{"compound": "ReNi", "space_group": "Pmma", "method": "GGA-PBE", "calculated E_gap [eV]": 0.00}
{"compound": "TmAgTe2", "space_group": "I-42d", "method": "HSE", "remark": "4f levels left out", "calculated direct gap Eg^dir [eV]": 2.75}
{"compound": "Mn7O4F6", "space_group": "#119", "method": "r2SCAN+U", "remark": "the magnetic order is undecided", "magnetic moment [μB/atom]": 0.00}
{"compound": "Cs2Fe2O3Se", "space_group": "#187", "method": "r²SCAN", "density [g cm⁻³]": 4.40, "E_coh [eV per atom]": 4.30}